1. HfZrTi<sub>2</sub>O<sub>8</sub> in C222: r2SCAN meta-GGA unit-cell parameter a 5.507 Å, b 10.11 Å, lattice constant c 5.507 Å, volumetric mass density 5.343 g/cm^3, average nearest-neighbor distance 1.985 Å, smallest first-neighbour distance of zirconium 2.035 Å
2. EuPd<sub>2</sub>Ge<sub>2</sub> in P4/nmm, biaxial ε<sub>∥</sub> = -1.5%, (110) plane: GGA-PBE unit-cell parameter a 4.381 Å, lattice constant c 10.13 Å, volumetric mass density 8.719 g/cm^3, average nearest-neighbor distance 2.664 Å, smallest first-neighbour distance of europium 3.268 Å, largest Eu–ligand distance in the first coordination shell 3.407 Å
3. ordered Hf<sub>0.25</sub>Ti<sub>0.75</sub>O<sub>2</sub> in Cmmm: GGA-PBE unit-cell parameter a 6.622 Å, b 6.666 Å, lattice constant c 6.078 Å, volumetric mass density 5.571 g/cm^3, average nearest-neighbor distance 1.976 Å
4. Li<sub>5</sub>Cr<sub>4</sub>CoO<sub>10</sub> in R-3m: PBE+U unit-cell parameter a 2.942 Å, lattice constant c 72.10 Å